{"compound": "α-quartz SiO2", "space_group": "P3221", "method": "rigid-ion Morse (force field)", "ΔE (vs. P41212 phase) [meV atom⁻¹]": -58.12}